## A15 Mo3Al (space group Pm-3n), Mg substituting for Al, 1 in 8
r2SCAN+SOC results
energy of substitution: 1.96 eV

## PbCa2I6 (space group R-3m), neutral I-site vacancy (site 1 of 3), 36 atoms/cell
r2SCAN+D3(BJ) results
net spin magnetic moment per cell: 1 Bohr magnetons
largest local spin magnetic moment μ_spin: 0.047 Bohr magnetons

## Nb3Te4 (space group P63/m)
DFT (LDA) results
DOS within ~0.4 eV of EF: 0.488 states/eV per atom

## Co7Fe5 (space group P3m1), substitutional Mn impurity at the Co site (site 7 of 7), 4.76% Mn-doped
DFT (r2SCAN) results
DOS within ~0.4 eV of EF: 0.887 states/eV per atom
spin polarization near the Fermi level: -71.00 %
net spin magnetic moment per cell: 80.29 Bohr magnetons
largest local spin magnetic moment μ_spin: 3.465 Bohr magnetons

## GaCuMn (space group P-62m)
DFT-PBEsol results
lowest ω_opt(Γ) (< 0 if imaginary): 81.39 cm-1

## Al2Ga4PAs5 (space group Pm), neutral Al-site vacancy (site 2 of 2), 24 atoms/cell
AM05 results
remark: doubtful: the moment doesn't fit the electron count, so bands are partly filled on this k-mesh
net spin magnetic moment per cell: 0.777 Bohr magnetons
largest local spin magnetic moment μ_spin: 0.193 Bohr magnetons

## BiCu2AgSe4 (space group Fmm2)
OFR2 results
DOS within ~0.4 eV of EF: 0.608 states/eV per atom

## ScPdCuSn (space group F-43m)
DFT-PBEsol results
DOS within ~0.4 eV of EF: 0.364 states/eV per atom

## YMgO4 (space group Cm)
DFT-PBEsol results
remark: doubtful: the average over energy may be far from the value at the Fermi level itself, and can even change the other way
DOS within ~0.4 eV of EF: 0.654 states/eV per atom

## La3Ni4Si2 (space group C2/m), (010) surface, 6.0 Å film
HSE12 results
DOS within ~0.2 eV of EF: 0.485 states/eV per atom

## Cu4Ni, (110) film, t_film ≈ 8 Å, surface ∥ parent {210}_cubic, outermost Cu → Co
DFT-PBEsol results
electron work function: 4.36 eV

## Sn2Cu2AgNi3 (space group P-4m2), substitutional Pt impurity at the Ag site, on 1 of 4 sublattice sites
DFT (r2SCAN) results
DOS within ~0.4 eV of EF: 0.486 states/eV per atom

## Sn2BaTe3(010) surface (space group P-1), 7.0 Å thick layer
HSE12s results
electron affinity χ: 4.57 eV

## AuCrF6 (space group R-3), neutral native F interstitial, 32 atoms/cell
r2SCAN+rVV10 results
remark: doubtful: the cell isn't fully relaxed
net spin magnetic moment per cell: 7.001 Bohr magnetons
largest local spin magnetic moment μ_spin: 2.302 Bohr magnetons

## WMoCu2O7 (space group P-1)
DFT (r2SCAN) results
mean interatomic distance between tungsten and its 4 nearest neighbouring atoms: 1.836 Å

## delafossite PdCoO2 (space group R-3m), Cu substituting for Pd, 1 in 7
DFT (r2SCAN) results
remark: doubtful: the average over energy may be far from the value at the Fermi level itself, and can even change the other way
DOS within ~0.4 eV of EF: 0.189 states/eV per atom

## IrTiP (space group Pnma), neutral interstitial O, 24 atoms/cell
DFT (r2SCAN) results
DOS within ~0.4 eV of EF: 0.340 states/eV per atom

## Ru7Ti5 (space group P-3m1)
DFT (LDA) results
DOS within ~0.4 eV of EF: 1.127 states/eV per atom

## Co3N (space group P6_322), substitutional Al impurity at the Co site, on 1 of 18 sublattice sites
DFT-PBEsol results
energy of substitution: -0.92 eV

## SnKCsF6 (space group C2)
DFT (r2SCAN) results
cell volume per atom: 22.6 Å^3/atom

## zircon-type ZrSiO4, substitutional Ta impurity at the Zr site, on 1 of 8 sublattice sites
DFT (r2SCAN) results
net spin magnetic moment per cell: 1 Bohr magnetons
largest local spin magnetic moment μ_spin: 0.565 Bohr magnetons

## ScAsO4 (space group P2_1/c)
DFT-PBEsol results
cell volume per atom: 10.5 Å^3/atom

## Au3Sb2(010) surface (space group Ibam), 17.0 Å thick layer
DFT (LDA) results
DOS within ~0.2 eV of EF: 0.422 states/eV per atom

## RuBaSbO6 (space group P312), neutral native Ru interstitial, 27-atom supercell, referenced to the pure elements
hybrid DFT (HSE06) results
remark: doubtful: it includes the strain energy of another functional's geometry
defect formation energy: 1.67 eV

## Nb3Mo3SnGe (space group R3), In substituting for Sn, 1 in 4
PET-OMAD-S (machine-learned potential) results
energy of substitution: 0.67 eV

## Ga3AlIr4Ba8 (space group R3m)
DFT (r2SCAN) results
DOS within ~0.4 eV of EF: 0.898 states/eV per atom
energy relative to the composition-weighted average of Ba2IrAl and Ba2IrGa in their R3m forms: -0.770 meV per atom

## WCrB8 (space group Pmmm)
MACE-MPA-0 (machine-learned potential) results
K0: 311 GPa

## CoSrSeO6(11-20) surface (space group P312), 7.3 Å thick layer
HISS results
magnetization M: 0.26 μB per atom

## ReIn6O12 (space group R-3), neutral native O interstitial, 38 atoms/cell
DFT-PBEsol results
DOS within ~0.4 eV of EF: 0.002 states/eV per atom
net spin magnetic moment per cell: 0.000 Bohr magnetons
largest local spin magnetic moment μ_spin: 0.000 Bohr magnetons

## AlAg2Pd3 (space group C2/m), neutral Pd-site vacancy (13-fold site), 36-atom supercell, referenced to the pure elements
DFT (LDA) results
remark: doubtful: it includes the strain energy of another functional's geometry
defect formation energy: 1.82 eV

## Ga3In2AsSb4 (space group Imm2)
HSE03 results
calculated E_gap: 0.18 eV

## Cd4Hg2S3Se3 (space group Pmm2)
TASK results
calculated maximum bandgap in the neighbourhood of the Fermi energy: 1.337 eV
calculated HOMO-LUMO energy gap ΔEHL: 1.337 eV